Computed values

monoclinic CsSbBr6 in C2/c, monoclinic; HSE; calculated least direct gap: 2.05 eV
orthorhombic Mg2PN3 in Cmc21, orthorhombic; HSE; calculated least direct gap: 5.79 eV
monoclinic Th(SO4)F2 in C2/c, monoclinic; HSE; calculated least direct gap: 7.46 eV
hexagonal MnO (manganese monoxide) in P63/mmc, hexagonal; r²SCAN+U; calculated least direct gap: 2.20 eV